{"formula": "a-In–Ga–Zn–O with cation ratio In:Ga:Zn = 1:1:4", "case": "O atom (bonded to 4 Zn; 3.90 Å from the defect) at interstitial H (charge -1; as H on metal; nearest metals Zn at 1.7 Å, Zn at 1.7 Å, In at 2.8 Å, Ga at 3.0 Å and Zn at 3.4 Å)", "xc": "LAK on r²SCAN geometries", "remark": "such values missed their lab check; a learned potential made the glass; usually not the lowest form at this charge; the sign means little, as η is near 1", "¹⁷O NMR quadrupolar coupling parameter C_Q [MHz]": 3.27}